Calculated properties

Calculations on plasma-free (thermal) ALD of Mo on Mo(111) (dosing order: CpMo(NO)(CO)2, O$_{3}$, H$_{2}$) (doses: 10 Pa for 2 s then 100 Pa for 10 s then 100 Pa for 10 s, with 5 s purges) with a mean-field microkinetic model on optB88-vdW//rev-vdW-DF2 (worse than guessing on published processes) (remark: this model missed its lab check; the precursor already loosens a ligand as it lands; the model has no sink for the precursor's carbon, so any that stays limits growth; saturation is unsure, as dense layers rebuild the surface) yield a lowest temperature of the ALD window (scanned from 50 to 400 °C) of 350 °C.

With a mean-field microkinetic model on optB88-vdW//rev-vdW-DF2 (worse than guessing on published processes), we obtain for thermal Co(EtCp)2/O$_{2}$ ALD of Co on Co(0001) (doses: 10 Pa for 2 s then 100 Pa for 10 s, with 5 s purges) (remark: this model missed its lab check; the growth of metal is probably false, as such processes give oxides; the model has no sink for the precursor's carbon, so any that stays limits growth; saturation is unsure, as dense layers rebuild the surface) a lowest temperature of the ALD window (scanned from 50 to 400 °C) of 300 °C.

Calculations on Rh-on-Rh(211) thermal ALD (precursor: Rh(EtCp)(1,3-CHD), reactant: O$_{2}$) (doses: 10 Pa for 2 s then 100 Pa for 10 s, with 5 s purges, chd: 1,3-cyclohexadiene) with a mean-field microkinetic model on RPBE//rev-vdW-DF2 (worse than guessing on published processes) (remark: this model missed its lab check; every site acts as a step edge in the model; the precursor already loosens a ligand as it lands; the model has no sink for the precursor's carbon, so any that stays limits growth; crowding rests on a rough rule; saturation is unsure, as dense layers rebuild the surface; near this end, growth that counts as self-limited may still rise with the dose) yield a lowest temperature of the ALD window (scanned from 50 to 400 °C) of 100 °C.

Calculations on thermal ALD of MoSi$_{2}$ films on a (10$\bar{1}$1)-oriented, Si-terminated hexagonal MoSi$_{2}$ substrate by successive exposures to MoBr$_{4}$ and Si$_{2}$H$_{6}$ (doses: 10 Pa for 2 s then 100 Pa for 10 s, with 5 s purges) with a mean-field microkinetic model on optB88-vdW//rev-vdW-DF2 (worse than guessing on published processes) (remark: this model missed its lab check; growth from the precursor alone may be false; some by-products' volatility is assumed; saturation is unsure, as dense layers rebuild the surface; a dose's limit may be the assumed depth at some temperatures; near this end, the cycles swing, perhaps falsely, and their mean is taken) yield a lowest temperature of the ALD window (scanned from 50 to 400 °C) of 125 °C.

With a mean-field microkinetic model on r2SCAN+rVV10//rev-vdW-DF2 (worse than guessing on published processes), we obtain for Ru deposition on the (10$\bar{1}$1) face of Ru via thermal ALD half-cycles of Ru(acac)3 and H$_{2}$O (doses: 10 Pa for 2 s then 100 Pa for 10 s, with 5 s purges, acac: acetylacetonate) (remark: this model missed its lab check; the precursor already loosens a ligand as it lands; the model has no sink for the precursor's carbon, so any that stays limits growth) a lowest temperature of the ALD window (scanned from 50 to 400 °C) of 275 °C.

Calculations on the thermal ALD cycle WCl$_{5}$ / purge / Si$_{2}$H$_{6}$ / purge for W on W(110) (doses: 10 Pa for 2 s then 100 Pa for 10 s, with 5 s purges) with a mean-field microkinetic model on rev-vdW-DF2 (worse than guessing on published processes) (remark: this model missed its lab check; some by-products' volatility is assumed; rests on which adsorbates are assumed to crowd each other; the precursor may go on decomposing, so the real window may end far lower; the film may be impure; by-products leave only because the model's crowding weakens their binding; the window has gaps; near this end, the outcome rests on a by-product's vapour pressure, which is very unsure) yield a lowest temperature of the ALD window (scanned from 50 to 400 °C) of 150 °C.

With a mean-field microkinetic model on optB88-vdW//rev-vdW-DF2 (worse than guessing on published processes), we obtain for Pt deposition on the (111) face of Pt via thermal ALD half-cycles of Pt(acac)2 and O$_{3}$ (doses: 10 Pa for 2 s then 100 Pa for 10 s, with 5 s purges, acac: acetylacetonate) (remark: this model missed its lab check; the model has no sink for the precursor's carbon, so any that stays limits growth; saturation is unsure, as dense layers rebuild the surface) a lowest temperature of the ALD window (scanned from 50 to 400 °C) of 200 °C.